Simulation summary

β-Ga<sub>2</sub>O<sub>3</sub> (space group C2/m), (Mg<sub>Ga</sub> + Vac<sub>O</sub>) complex, most stable geometry for each charge state by HSE06 (remark: not checked against measurements) -> Ω<sub>rel</sub> for q = +1 with E<sub>F</sub> at the valence-band maximum 7.1 Å3, V<sub>rel</sub> (q = +1, E<sub>F</sub> = CBM) 14.6 Å3, change in formation energy per unit tensile biaxial strain in the (001) plane for charge state +1 with the Fermi level at the valence band maximum -75 meV/%, rate of change of formation energy with axial tensile strain, stress applied along [100] only, charge +1, electron chemical potential at the valence band maximum 13 meV/%
Mn-decorated (11-22)[1-100] symmetric tilt grain boundary in hcp Ru, solute coverage 1.06 atoms/nm² by RPBE (remark: the same calculation in r2SCAN missed its lab check; the functionals disagree on the sign) -> strongest-binding-site segregation energy, relative to the most stable site in bulk Ru (negative if bound) -0.08 eV